When Mn₃NiP₄ [Pm] is calculated with PBE, the density is 6.21 g/cm³, the energy above competing phases is -13 meV/atom, the cohesive energy is 4.40 eV/atom and the states at Fermi level is 0.25 per eV per atom.
We ran r2SCAN+rVV10 on PdB₂S₄ [C2/m] and found that its net moment is 0.00 μB per atom.
We ran G0W0 with the Bethe-Salpeter equation (from r2SCAN) on ScAlF6 [Fm-3m] and found that its theoretical optical gap by G0W0 and the Bethe-Salpeter equation is 9.25 eV, its energy of the lowest direct exciton by G0W0 and the Bethe-Salpeter equation is 9.25 eV and its theoretical binding energy of the exciton that the optical gap counts is 3.19 eV.
We ran optB86b-vdW on Rb₂MgSbI [P4/nmm] (spin-paired calculation) and found that its density is 3.76 g/cm³.
When LiYSn [P6₃/mmc] is calculated with r2SCAN, the density is 5.10 g/cm³, the energy above competing phases is 65 meV/atom, the cohesive energy is 3.69 eV/atom and the states at Fermi level is 0.33 per eV per atom.
We ran r2SCAN on Sr₄Cu₂S₃ [P3̄m1] and found that its energy of formation is -1.61 eV per atom.
When MgRhGa₂ [Fm3̄m] is calculated with PBE, the energy of formation is -0.33 eV per atom.
When Mn₃CoP₄ [Pm] is calculated with r2SCAN, the largest atomic moment is 2.36 μB, the magnetisation is 0.00 T, the size of the spin polarisation at Fermi level is 0.0 % and the lead of parallel spins over the best other order is -29 meV per magnetic atom.
When Na2Fe3Cl8 [R-3m] is calculated with r2SCAN (remark: the magnetic order is undecided), the net moment is 0.00 μB per atom.
We ran r2SCAN on RbY₂AsS₂ [P3̄m1] and found that its energy to give off solid S is 3.98 eV per atom and its mass that the first step gives off as S is 8.0 %.
We ran PBEsol on LiAl(CN₂)₂ [Pnnm] and found that its energy of formation is -0.57 eV per atom.
We ran r2SCAN on KLaAl4Si4 [P-3m1] and found that its energy of formation is -0.28 eV per atom.